| Crystal | System | Functional | Remark | Result |
|---|---|---|---|---|
| reaction Sc(MeCp)3* → Sc(cyclo[C(CH2)CHCHCHCH])(MeCp)2* + H* on Al/Sc-terminated Al3Sc(111) precovered with 2.5 CH3CH(CH2)CH3 per nm² | supercell area of 2.03 nm² | RPBE//rev-vdW-DF2 | the surface itself rearranges; the layer rearranges into a higher form than its reference, and a lower one may exist; the reactant is unbound in this method, so this means little | activation barrier from the adsorbed reactant 1.90 eV |
| RuO$_4$* → RuO$_3$* + O* on Ru/Si-terminated CsCl-type RuSi(110) with 6.2 Cl/nm² preadsorbed | supercell area of 0.97 nm² | optB88-vdW//rev-vdW-DF2 | the same calculation in rev-vdW-DF2 missed its lab check on clean surfaces' barriers; the surface itself rearranges; the layer rearranges into a higher form than its reference, and a lower one may exist; the saddle has no imaginary mode on a rigid slab; the search may have missed a lower arrangement of the layer | activation barrier from the adsorbed reactant 0.05 eV |
| reaction Ru(PhEt)(chd)* → Ru(cyclo[C(CH2CH2)CHCHCHCHCH])(chd)* + H* on Ru(10-15) precovered with 5.9 CO per nm² | 1.69 nm² cell, PhEt: ethylbenzene, chd: 1,3-cyclohexadiene | rev-vdW-DF2 | this method missed its lab check on clean surfaces' barriers; a bond is so stretched that an adsorbate may be little more than its pieces; an adsorbate's ring lies on the surface, and has nearly left its metal | activation barrier from the adsorbed reactant 0.82 eV |
| reaction Rh(acac)(cod)* → Rh(cod)* + acac* on Rh(111) precovered with 15.9 Zn per nm² | 1.57 nm² cell, acac: acetylacetonate, cod: 1,5-cyclooctadiene | optB88-vdW//rev-vdW-DF2 | the same calculation in rev-vdW-DF2 missed its lab check on clean surfaces' barriers | activation barrier from the adsorbed reactant 0.28 eV; energy of the transition state relative to the gas-phase reactant -0.80 eV |
| dissociation of adsorbed CH$_3$CO into adsorbed CH$_3$C and O on Ir(100) | - | RPBE//rev-vdW-DF2 | - | activation barrier from the adsorbed reactant 0.56 eV |
| reaction Ni(CH2CHCH2)* → Ni* + CH2CHCH2* on Ni/Si-terminated NiSi(010) (axes b < a < c) | - | r2SCAN+rVV10//rev-vdW-DF2 | the same calculation in rev-vdW-DF2 missed its lab check; only an estimate, as no saddle converged | activation barrier from the adsorbed reactant 0.86 eV |
| SiH$_2$I$_2$* → SiHI$_2$* + H* on Co/Si-terminated CoSi(100) with 4.3 preadsorbed PF$_3$ per nm² | supercell area of 1.17 nm² | optB88-vdW//rev-vdW-DF2 | the same calculation in rev-vdW-DF2 missed its lab check on clean surfaces' barriers | activation barrier from the adsorbed reactant 0.48 eV; reverse activation barrier from the separately adsorbed products 0.45 eV; energy of the transition state relative to the gas-phase reactant -0.58 eV |
| reaction OH* → H* + O* on Al/Cu-terminated θ-CuAl2(101) | - | optB88-vdW//rev-vdW-DF2 | the same calculation in rev-vdW-DF2 missed its lab check | activation barrier from the adsorbed reactant 0.78 eV |
| the reaction Ni(iPr-dad)2* → Ni(CH3CH(CH3)NCHCHNC(CH3)CH3)(iPr-dad)* + H* on Al/Ni-terminated NiAl(110) precovered with 0.6 iPr-dad per nm² | 1.64 nm² cell, iPr-dad: 1,4-diisopropyl-1,4-diazabutadiene | RPBE//rev-vdW-DF2 | the reactant is unbound in this method, so this means little | activation barrier from the adsorbed reactant 1.51 eV |
| the reaction HfHCp(NH)Cl* → HfCp(NH)Cl* + H* on Hf/N-terminated HfN(100) | - | RPBE//rev-vdW-DF2 | - | activation barrier from the adsorbed reactant 0.84 eV |
| reaction MoHCp(CO)3* → MoH(cyclo[CCHCHCHCH])(CO)3* + H* on Mo(110) precovered with 1.7 (Cp) per nm² | supercell area of 1.75 nm² | rev-vdW-DF2 | this method missed its lab check on clean surfaces' barriers; an adsorbed state may be short-lived; it may split as it lands; the barrier may be too high, as the path starts above the reactants' lowest state | activation barrier from the adsorbed reactant 1.83 eV |
| reaction Zr(CH3)2Cp2* → Zr(CH2)(CH3)Cp2* + H* on Si-terminated ZrSi2(021) (axes c < a < b) | - | optB88-vdW//rev-vdW-DF2 | the same calculation in rev-vdW-DF2 missed its lab check | activation barrier from the adsorbed reactant 0.63 eV; energy of the transition state relative to the gas-phase reactant -0.65 eV |
| reaction SiCl$_3$CH$_3$* → CH$_3$* + SiCl$_3$* on Mo/Si-terminated tetragonal MoSi$_2$(110) | - | rev-vdW-DF2 | this method missed its lab check; DFT didn't follow the whole path | activation barrier from the adsorbed reactant 1.59 eV; energy of the transition state relative to the gas-phase reactant -0.12 eV |
| reaction Sc(MeCp)2* → Sc(MeCp)* + (MeCp)* on Sc/Si-terminated ScSi(010) (axes c < a < b) | - | optB88-vdW//rev-vdW-DF2 | the same calculation in rev-vdW-DF2 missed its lab check; a much lower path may exist; DFT didn't follow the whole path | activation barrier from the adsorbed reactant 1.39 eV |
| the reaction Al(CH3CH(CH2)CH3)2* → Al(CH3CH(CH2)CH3)* + CH3CH(CH2)CH3* on Al-terminated Ni2Al3(10-11) | - | optB88-vdW//rev-vdW-DF2 | the same calculation in rev-vdW-DF2 missed its lab check; the saddle has no imaginary mode on a rigid slab | activation barrier from the adsorbed reactant 0.11 eV |
| reaction IrCl(CO)3* → Ir(CO)3* + Cl* on Si-terminated IrSi(011) (axes b < a < c) precovered with 3.8 N(CH3)2 per nm² | supercell area of 1.57 nm² | rev-vdW-DF2 | this method missed its lab check on clean surfaces' barriers; it may split as it lands | activation barrier from the adsorbed reactant 0.04 eV |
| the reaction NiCp(NO)* → Ni(cyclo[CCHCHCHCH])(NO)* + H* on Ni-terminated δ-Ni2Si(100) (axes b < a < c) precovered with 5.7 CH3 per nm² | 1.05 nm² cell | RPBE//rev-vdW-DF2 | the layer rearranges into a higher form than its reference, and a lower one may exist; the reactant is unbound in this method, so this means little | activation barrier from the adsorbed reactant 1.15 eV |
| the reaction Zr(CH3CH(CH2)CH3)Cl3* → Zr(CH3C(CH2)CH3)Cl3* + H* on Al-terminated D023-ZrAl3(110) | - | optB88-vdW//rev-vdW-DF2 | the same calculation in rev-vdW-DF2 missed its lab check; the barrier may be too low, as DFT didn't follow the whole path | activation barrier from the adsorbed reactant 0.48 eV |
| the reaction CH3* → CH2* + H* on Si-terminated C54-TiSi2(111) precovered with 10.3 CH3 per nm² | 1.36 nm² cell | RPBE//rev-vdW-DF2 | the surface itself rearranges; the layer rearranges into a lower form than its reference; the layer has a lower arrangement that the search missed; counts from the reactant's rearranged layer; may include a further rebuilding of the surface | activation barrier from the adsorbed reactant 0.95 eV |
| SiH$_3$N(CH$_3$)$_2$* dissociation to N(CH$_3$)$_2$* and SiH$_3$* on Si-precovered, Si-terminated Mo$_3$Si(110) (8.9 added atoms/nm²) | supercell area of 1.35 nm² | optB88-vdW//rev-vdW-DF2 | the same calculation in rev-vdW-DF2 missed its lab check on clean surfaces' barriers | activation barrier from the adsorbed reactant 0.18 eV; energy of the transition state relative to the gas-phase reactant -0.74 eV |
| the reaction SiHCl3* → SiCl3* + H* on Si-terminated CoSi2(111) precovered with 1.3 iPr-amd per nm² | 1.49 nm² cell, iPr-amd: N,N'-diisopropylacetamidinate | RPBE//rev-vdW-DF2 | the reactant is unbound in this method, so this means little | activation barrier from the adsorbed reactant 1.83 eV |
| reaction Al(C2H5)2(hfac)* → Al(C2H5)2* + hfac* on Al/Cu-terminated η2-CuAl(001) (axes b < c < a) | hfac: hexafluoroacetylacetonate | r2SCAN+rVV10//rev-vdW-DF2 | the same calculation in rev-vdW-DF2 missed its lab check; a lower path, on which other bonds change too, may exist; only an estimate, as no saddle converged | activation barrier from the adsorbed reactant 1.78 eV; energy of the transition state relative to the gas-phase reactant -1.34 eV |
| surface reaction SiH$_4$_ad → SiH$_3$_ad + H_ad on Si-terminated NiSi$_2$(111) in the presence of 7.8 coadsorbed Cl per nm² | supercell area of 1.15 nm² | r2SCAN+rVV10//rev-vdW-DF2 | the same calculation in rev-vdW-DF2 missed its lab check on clean surfaces' barriers; the surface itself rearranges; the layer rearranges into a higher form than its reference, and a lower one may exist | activation barrier from the adsorbed reactant 1.85 eV; reverse activation barrier from the separately adsorbed products 0.84 eV; energy of the transition state relative to the gas-phase reactant 1.70 eV; energy of the transition state less that on the clean surface, both relative to the gas 1.14 eV |
| CH$_3$CH$_2$CH$_2$CH$_3$* → CH$_3$CH$_2$CH$_2$CH$_2$* + H* on Si-terminated HfSi(210) (b < c < a) | - | RPBE//rev-vdW-DF2 | the reactant is unbound in this method, so this means little | activation barrier from the adsorbed reactant 1.26 eV |
| the reaction SiH2(CH3)2* → SiH(CH3)2* + H* on W(110) | - | rev-vdW-DF2 | this method missed its lab check; it probably has a faster way to split | activation barrier from the adsorbed reactant 0.04 eV; energy of the transition state relative to the gas-phase reactant -2.27 eV |
| reaction Co(tmeda)Cl2* → Co(CH3N(CH3)CH2CHN(CH3)CH3)Cl2* + H* on Co(0001) | tmeda: tetramethylethylenediamine | optB88-vdW//rev-vdW-DF2 | the same calculation in rev-vdW-DF2 missed its lab check; a bond is so stretched that an adsorbate may be little more than its pieces; the barrier may be far too high, as the path may not begin at the reactant's lowest pose; it probably has a faster way to split; further bonds break past the saddle | activation barrier from the adsorbed reactant 2.76 eV |
| the reaction Ni(tmeda)(C2H4)Cl* → Ni(tmeda)Cl* + C2H4* on Ni(111) | tmeda: tetramethylethylenediamine | optB88-vdW//rev-vdW-DF2 | the same calculation in rev-vdW-DF2 missed its lab check; the path may rise further; only an estimate, as no saddle converged; further bonds break past the saddle | activation barrier from the adsorbed reactant 0.30 eV |
| reaction cyclo[CH(Si)CHCHCHCH]* → (Cp)* + Si* on Si/Ti-terminated Ti5Si3(0001) | - | optB88-vdW//rev-vdW-DF2 | the same calculation in rev-vdW-DF2 missed its lab check; the program warned about an electronic state | activation barrier from the adsorbed reactant 0.05 eV |
| reaction SiCH3* → CH3* + Si* on Si-terminated TaSi2(10-12) precovered with 11.8 Si per nm² | supercell area of 1.53 nm² | RPBE//rev-vdW-DF2 | the surface itself rearranges; the barrier may be too high, as the path starts above the reactants' lowest state | activation barrier from the adsorbed reactant 2.06 eV; reverse activation barrier from the separately adsorbed products 2.45 eV |
| reaction AlH3(N(CH3)3)* → AlH3* + N(CH3)3* on Al-terminated γ-TiAl(110) precovered with 8.8 Cl per nm² | supercell area of 1.37 nm² | optB88-vdW//rev-vdW-DF2 | the same calculation in rev-vdW-DF2 missed its lab check on clean surfaces' barriers; the surface itself rearranges; the layer rearranges into a lower form than its reference; an adsorbed state may be short-lived; it may split as it lands; the layer has a lower arrangement that the search missed; counts from the reactant's rearranged layer; the search may have missed a lower arrangement of the layer; may include a further rebuilding of the surface; the layer is metastable; only an estimate, as no saddle converged | activation barrier from the adsorbed reactant 1.18 eV |
| reaction Ru(Me-amd)2(CO)* → Ru(Me-amd)(CO)* + Me-amd* on Al/Ru-terminated RuAl(110) | Me-amd: N,N'-dimethylacetamidinate | optB88-vdW//rev-vdW-DF2 | the same calculation in rev-vdW-DF2 missed its lab check | activation barrier from the adsorbed reactant 0.55 eV |